Simulation summary

r2SCAN+rVV10 gives a neutral S vacancy defect (Vac_{S}) in tetragonal Cu3FeS4 in I-42m, no. 121 a change of the net moment by a vacancy of 1.73 μB.
DFT (r2SCAN) gives a neutral Mg vacancy defect (Vac_{Mg}) in tetragonal Mg5PdCd4Si10P20 in I-4, no. 82 a change of the net moment by a vacancy of 0.00 μB.
DFT (r2SCAN) gives a neutral Si vacancy defect (Vac_{Si}) in trigonal Si37C35 in P3m1, no. 156 a change of the net moment by a vacancy of 0.00 μB.
DFT (r2SCAN) gives a neutral N vacancy defect (Vac_{N}) in monoclinic Li2ScHfN3 in P21/m, no. 11 a change of the net moment by a vacancy of 0.00 μB.
DFT (r2SCAN) predicts that a neutral Fe vacancy in FeIrAl2 in I4/mmm has a change of the net moment by a vacancy of 1.86 μB.
r2SCAN+rVV10 predicts that a neutral B vacancy defect (Vac_{B}) in trigonal NiB36N36 in P3m1, no. 156 has a change of the net moment by a vacancy of 1 μB.
DFT (r2SCAN) predicts that a neutral Zr vacancy in HfZr3O8 in I-42m has a change of the net moment by a vacancy of 0.00 μB.
DFT (r2SCAN) predicts that a neutral Sb vacancy in Hf6RuSb2 in P-62m has a change of the net moment by a vacancy of 0.00 μB.
r2SCAN+U gives a neutral O vacancy defect (Va_{O}) in tetragonal LiBeVO4 in I-4, no. 82 a change of the net moment by a vacancy of 2 μB.
DFT (r2SCAN) gives a neutral N vacancy defect (Vac_{N}) in tetragonal MgBe10C4N2 in P-4m2, no. 115 a change of the net moment by a vacancy of 1 μB.
DFT (r2SCAN) gives a neutral O vacancy in Pb2Ir2O7 in Fd-3m a change of the net moment by a vacancy of 0.00 μB.
r2SCAN+rVV10 gives a neutral O vacancy defect (Vac_{O}) in monoclinic Li2C5O5·2H2O in C2/c, no. 15 a change of the net moment by a vacancy of 0.00 μB.
r2SCAN+rVV10 predicts that a neutral Cd vacancy defect (Vac_{Cd}) in tetragonal CdAl2GeAs4 in I-4, no. 82 has a change of the net moment by a vacancy of 0.00 μB.
DFT (r2SCAN) gives a neutral Ba vacancy defect (Vac_{Ba}) in hexagonal BaPtAs in P-6m2, no. 187 a change of the net moment by a vacancy of 0.00 μB.
r2SCAN+rVV10 gives a neutral Te vacancy defect (Vac_{Te}) in tetragonal In2TeS4 in I4/m, no. 87 a change of the net moment by a vacancy of 0.00 μB.
DFT (r2SCAN) predicts that a neutral Al vacancy defect (Vac_{Al}) in tetragonal Sc6Al4N3 in P4/mmm, no. 123 has a change of the net moment by a vacancy of 0.40 μB.
DFT (r2SCAN) predicts that a neutral Se vacancy defect (Vac_{Se}) in tetragonal BaPd2Se3 in P41212, no. 92 has a change of the net moment by a vacancy of 0.00 μB.
DFT (r2SCAN) predicts that a neutral Te vacancy defect (Vac_{Te}) in rhombohedral Sr3GaTe4 in R-3m, no. 166 has a change of the net moment by a vacancy of 0.00 μB.
r2SCAN+rVV10 gives a neutral Nb vacancy defect (Vac_{Nb}) in rhombohedral NbPdBe7 in R-3m, no. 166 a change of the net moment by a vacancy of 0.00 μB.
DFT (r2SCAN) predicts that a neutral O vacancy defect (Vac_{O}) in orthorhombic Ag2CrO4 in Pnma, no. 62 has a change of the net moment by a vacancy of 0.00 μB.
r2SCAN+rVV10 predicts that a neutral Se vacancy defect (Vac_{Se}) in monoclinic Y3InSe5 in P2/m, no. 10 has a change of the net moment by a vacancy of 0.00 μB.
r2SCAN+rVV10 gives a neutral S vacancy in Sr3Cd2As2S2 in R-3m a change of the net moment by a vacancy of 0.00 μB.
DFT (r2SCAN) gives a neutral N vacancy defect (Vac_{N}) in cubic Ti4C3N in Pm-3m, no. 221 a change of the net moment by a vacancy of 0.00 μB.
DFT (r2SCAN) gives a neutral C vacancy defect (Vac_{C}) in hexagonal W7OsC8 in P-6m2, no. 187 a change of the net moment by a vacancy of 0.00 μB.
DFT (r2SCAN) gives a neutral Cu vacancy defect (Va_{Cu}) in orthorhombic CuVS3 in Pmn21, no. 31 a change of the net moment by a vacancy of 0.00 μB.
r2SCAN+rVV10 predicts that a neutral Mg vacancy in Bi4Mg3Te9 in C2/m has a change of the net moment by a vacancy of 0.00 μB.
DFT (r2SCAN) predicts that a neutral N vacancy in NiMoN2 in P63/mmc has a change of the net moment by a vacancy of 0.42 μB.
DFT (r2SCAN) predicts that a neutral O vacancy defect (Vac_{O}) in rhombohedral PbHfO3 in R3c, no. 161 has a change of the net moment by a vacancy of 0.00 μB.
DFT (r2SCAN) gives a neutral In vacancy defect (Vac_{In}) in hexagonal Th3IrIn5 in P-62m, no. 189 a change of the net moment by a vacancy of 0.00 μB.
r2SCAN+rVV10 gives a neutral Mo vacancy in V2MoO8 in Cmm2 a change of the net moment by a vacancy of 0.00 μB.
r2SCAN+rVV10 gives a neutral Se vacancy in Sr3MgCdAs2Se2 in P63mc a change of the net moment by a vacancy of 0.00 μB.
DFT (r2SCAN) predicts that a neutral N vacancy defect (Vac_{N}) in hexagonal ZrRe3N6 in P63/mcm, no. 193 has a change of the net moment by a vacancy of 0.00 μB.